ordered MoS1.25Se0.75 [#6], Pm ordering, 25% unlike pairs by SevenNet-l3i5+D3(BJ) (machine-learned potential) -> energy difference ΔE with respect to the Pm arrangement having 50% dissimilar-atom pairs 3.403 meV per atom
ZnMgGe2O4 [#8] by LDA (remark: doubtful: it includes the strain energy of another functional's geometry) -> energy difference ΔE with respect to the Pm arrangement having 50% dissimilar-atom pairs -35.09 meV per atom
BAlSbAs [#8] by r2SCAN (remark: doubtful: it includes the strain energy of another functional's geometry) -> energy difference ΔE with respect to the Pm arrangement having 50% dissimilar-atom pairs -39.02 meV per atom
TaHfN [#31], Pmn21 ordering, 42% unlike pairs by LDA (remark: doubtful: it includes the strain energy of another functional's geometry) -> energy difference ΔE with respect to the Pm arrangement having 50% dissimilar-atom pairs 4.561 meV per atom
Ga2InAs3 [#8] by PBEsol -> energy difference ΔE with respect to the Pm arrangement having 50% dissimilar-atom pairs 6.597 meV per atom